{"compound": "Mn8TaSi7N16", "space_group": "I-4, No. 82", "system": "neutral N monovacancy (V(N))", "method": "r²SCAN", "change of the net moment by a vacancy [μB]": -3}